Simulation summary

compound & theory & Eckart tunneling factor at the highest transition state (100 °C) & Eckart tunneling factor at the highest transition state (200 °C) & Eckart tunneling factor at the highest transition state (300 °C) & Eckart tunneling factor at the highest transition state (400 °C) \\
\hline
the gas-phase protolysis TaH2(CH3O)3 + H2 → TaH3(CH3O)2 + CH3OH & ωB97M-V//ωB97X-D3(BJ) & 1 & 1 & 1 & 1 \\
gas-phase protolysis TaHCp2(OH)2 + H2O → TaCp2(OH)3 + H2 & ωB97M-V//ωB97X-D3(BJ) & 2.4 & 1.7 & 1.4 & 1.3 \\